| Crystal | System | Theory | Remark | Gibbs energy of the reactant complex relative to the separated reactants (25 °C) [kJ/mol] | Gibbs energy of the first intermediate relative to the separated reactants (adduct, 25 °C) [kJ/mol] | Gibbs energy of the second transition state relative to the separated reactants (Si-O forms, 25 °C) [kJ/mol] | Gibbs energy of the second intermediate relative to the separated reactants (adduct, 25 °C) [kJ/mol] | Gibbs energy of the third transition state relative to the separated reactants (4 H transfers, 25 °C) [kJ/mol] | Gibbs energy of the third intermediate relative to the separated reactants (adduct, 25 °C) [kJ/mol] |
|---|---|---|---|---|---|---|---|---|---|
| aqueous cleavage of the Si-N bond of SiF3-N(SiH3)2 (a cluster model of silicon nitride) by HO2⁻ (keeping its O-O bond) | 3 further explicit waters, etchant at 1 mol/L, associative path | ωB97M-V/SMD//B3LYP-D4 | this method missed its lab check | 20.8 | -60.7 | -30.9 | -35.6 | 3.3 | -53.3 |